compound; symmetry; case; theory; remark; result
tetragonal HfRhPtIn; I-4m2, tetragonal; -; DFT (r2SCAN); doubtful; "Drude plasma energy (in the basal plane) 1.978 eV; resistivity times mean free path, ρλ (in the basal plane) 53.41 10⁻¹⁶ Ω m²"
rhombohedral TiNiSi₄; R-3m, rhombohedral; -; DFT (r2SCAN); doubtful; "Drude plasma energy (in the basal plane) 2.983 eV; Drude plasma energy (along c) 3.740 eV; resistivity times mean free path, ρλ (along c) 17.85 10⁻¹⁶ Ω m²"
hexagonal Pt₅Au; P-62m, hexagonal; -; DFT (PBEsol); doubtful; Drude plasma energy (in the basal plane) 5.931 eV
tetragonal ZrRhAuZn; I-4m2, tetragonal; -; DFT (r2SCAN); -; "Drude plasma energy (in the basal plane) 1.990 eV; resistivity times mean free path, ρλ (mean over directions) 59.57 10⁻¹⁶ Ω m²; resistivity times mean free path, ρλ (in the basal plane) 63.15 10⁻¹⁶ Ω m²"
PdRuGe; P63/mmc; -; DFT (r2SCAN); doubtful; Drude plasma energy (in the basal plane) 3.976 eV
CuSn2Sb; R-3m; on the lattice of AuSn2Sb; DFT (PBEsol); doubtful; Drude plasma energy (in the basal plane) 7.262 eV
tetragonal Y₂Hf₂GeSi; P4mm, tetragonal; -; DFT (PBEsol); doubtful; Drude plasma energy (in the basal plane) 3.357 eV
hexagonal BaPd₂Al₃; P6/mmm, hexagonal; -; DFT (PBEsol); doubtful; Drude plasma energy (in the basal plane) 4.955 eV
tetragonal Zr₄RhGe; I422, tetragonal; -; DFT (r2SCAN); doubtful; Drude plasma energy (in the basal plane) 1.756 eV
hexagonal YIr₂Al₃; P6/mmm, hexagonal; -; DFT (PBEsol); doubtful; Drude plasma energy (in the basal plane) 3.764 eV
rhombohedral ordered BaGa₀.₅Al₀.₅; R3m, rhombohedral; -; DFT (PBEsol); doubtful; Drude plasma energy (in the basal plane) 1.612 eV
tetragonal Hf₂N; I4₁/amd, tetragonal; -; DFT (r2SCAN); doubtful; Drude plasma energy (in the basal plane) 3.428 eV